Computed values

Y₃WO₇ in C222₁, Se substitutional on O (site 2 of 5), 1/28 substitution | vdW-DF2 | DOS near EF (about ±0.4 eV) 0.071 states/eV per atom
AuTeH in P1̄, Bi substitutional on Te, 1/12 substitution | r2SCAN+D3(BJ) | substitutional energy 0.61 eV
PtNi₂Ge₄ in R3̄m | DFT-PBEsol | DOS near EF (about ±0.2 eV) 0.335 states/eV per atom
Au₄Ag₇ in P6̄m2, neutral Au on the Ag site (11-fold site), supercell size: 33 atoms | HSE12s | DOS near EF (about ±0.4 eV) 0.235 states/eV per atom
SrCdAsI in R-3m, sheet, 1 layer | r2SCAN+D3(BJ) | enthalpy of formation -1.28 eV/atom
BaNi4Au8 in I4/mmm, neutral Ni-on-Au antisite (10-fold site), 26-atom cell, from the pure elements | DFT-HSE06 (remark: doubtful: it includes the strain energy of another functional's geometry) | E_f 0.83 eV
ScMn₃Ni₆Cu₆ in R3 | DFT-r2SCAN | density 7.896 g/cm³ | nearest-neighbor distance averaged over all atoms 2.396 Å | a-axis lattice constant 6.877 Å | unit cell dimension c 14.53 Å | mean Sc–neighbor distance (12 nearest neighbors) 2.705 Å | mean Mn–neighbor distance (12 nearest neighbors) 2.601 Å
TaWMoP3 in Pmm2, neutral Ta vacancy (site 1 of 2), 48-atom cell, from the pure elements | DFT-HSE06 (remark: doubtful: it includes the strain energy of another functional's geometry) | E_f 3.37 eV
Hf₂TiS₅Se in Cm, two-dimensional crystal, 1-layer-thick film | SCAN+rVV10 | EA 5.52 eV
Nb₆CuAs₂ in P6̄2m | MS-PBEl | DOS near EF (about ±0.4 eV) 0.797 states/eV per atom
Sc₃Cu₂Ga₉ in Immm, neutral Cu self-interstitial, 42 atoms per supercell, pure elements as reference | DFT-PBEsol | E_f 1.23 eV
Pt₃Pd in P6₃/mmc, (101̄0) surface plane, 9.4 Å thick layer | DFT-r2SCAN | surface formation energy 1.31 J m⁻²